At the r²SCAN+rVV10 level, Rb₃GdBr₆ (space group C2) shows a shortest Gd–Br bond length of 2.83 angstrom and a shortest Rb–Br bond length of 3.37 angstrom.

According to r²SCAN, Pt₅PbSi (space group P4/mmm) has a shear modulus of elasticity of 59.3 GPa, a Young's modulus E of 162 GPa, a Poisson's ratio σ of 0.36, a ρ of 17.5 g/cm3, a bulk modulus −V(∂P/∂V) of 198 GPa and a universal anisotropy index (5G_V/G_R + K_V/K_R − 6) of 1.1.

At the r²SCAN level, La2Pd4AuSi3 (space group P-4m2) shows a PDOS(E_F) of lanthanum 5d orbitals per eV per atom of La of 0.75, a PDOS(E_F) of lanthanum 4f orbitals per eV per atom of La of 0.084, a PDOS(E_F) of palladium 4d orbitals per eV per atom of Pd of 0.28, a PDOS(E_F) of gold 5d orbitals per eV per atom of Au of 0.15 and a PDOS(E_F) of silicon 3p orbitals per eV per atom of Si of 0.62.

According to r²SCAN, Mg₂ScSe₃ (space group C2/m) has a ⟨q_Bader⟩(Mg) of 1.67 e, a ⟨q_Bader⟩(Sc) of 1.54 e and a ⟨q_Bader⟩(Se) of -1.63 e.